Simulation summary

LDA predicts that rhombohedral GeMg2O6Ti (R3) (remark: doubtful: it includes the strain energy of another functional's geometry) has a formation energy referenced to the R-3 phases of MgTiO3 and MgGeO3 of 26.24 meV/atom.